DFT results

r2SCAN+rVV10 predicts that the (110) surface of AgGa15Ge4Sb8Te4 [Cm] has a surface energy σ of 0.7 J/m².